Calculated properties

G0W0 with the Bethe-Salpeter equation (from r²SCAN) gives monoclinic indium tantalate a G0W0-BSE energy of the first direct exciton of 5.30 eV and a computed electron–hole binding energy counted in the optical gap E_opt of 0.65 eV.